Calculated properties

ordered Cs0.5Rb0.5AsF4 (space group C2, monoclinic)
functional: r²SCAN
calculated band gap: 5.22 eV

ordered Ge0.125Si0.875 (space group Cm, monoclinic), ε_biax = -2.4% in the (001) plane
functional: PBEsol+SOC
remark: doubtful: the gap is so narrow that the bands may be crossed or inverted
calculated band gap: 0.12 eV

BaCuSn (space group P4/nmm)
functional: GGA-PBEsol
calculated band gap: 0.00 eV

Al3Ta5ZrC3 (space group Cm, monoclinic)
functional: rev-vdW-DF2
calculated band gap: 0.00 eV

CeSH (space group P63/mmc)
functional: MGGAC
calculated band gap: 0.00 eV

In2SSe2 (space group C2/m, monoclinic)
functional: HSE
calculated band gap: 1.22 eV

AuAgI2 (space group P6_3/mmc, hexagonal)
functional: rMGGAC
calculated band gap: 2.14 eV

MoW2Si6 (space group Fmmm, orthorhombic)
functional: HISS
calculated band gap: 0.00 eV

LiTaIrAl (space group F-43m), at 8 GPa
functional: WC
calculated band gap: 0.36 eV

Al3Ga2InP6 (space group P-4m2, tetragonal), under 1 GPa pressure
functional: sX-LDA
calculated band gap: 1.83 eV

K4CdAs2 (space group R-3m)
functional: PBEsol+D3
calculated band gap: 0.71 eV

TiNbIn (space group I4mm), on the lattice of HfNbIn
functional: HSE03
calculated band gap: 0.00 eV

H5NCl2 (space group Imm2, orthorhombic), under 4 GPa pressure
functional: DD-r²SCANH
calculated band gap: 9.36 eV

Sc2SiTe (space group R-3m, rhombohedral)
functional: OFR2
calculated band gap: 0.00 eV

ordered Sn0.125Ge0.75Si0.125 (space group P3m1, trigonal), under 0.5 GPa pressure
functional: PBEsol+SOC
calculated band gap: 0.00 eV

yttrium monoaluminate (YAlO3) (space group Pnma, orthorhombic), ε_biax = -1.6% in the (001) plane
functional: r²SCAN
calculated band gap: 6.08 eV

HfLi3CuZn (space group R3m)
functional: HSE03+SOC
calculated band gap: 0.00 eV

Sn3ZrS8 (space group R-3m, rhombohedral)
functional: HSE
calculated band gap: 1.56 eV

Al4GaN2P3 (space group I-4m2, tetragonal), ε_biax = +0.8% in the (001) plane
functional: HSE
calculated band gap: 0.68 eV

β-gallium monosulfide (space group P6_3/mmc, hexagonal)
functional: LDA (VWN)
calculated band gap: 1.47 eV
experiment: band gap 2.53 eV

In2MgSeSTe2 (space group P1, triclinic)
functional: DFT-LDA
calculated band gap: 0.95 eV

SrRu2P2 (space group I4/mmm)
functional: DFT-LDA
calculated band gap: 0.00 eV

MoNbSeTe3 (space group P3m1, trigonal), ε_biax = +1.5% in the (0001) plane
functional: HSE
calculated band gap: 0.00 eV

Sr2YAuO6 (space group Fm-3m)
functional: HSE
calculated band gap: 3.59 eV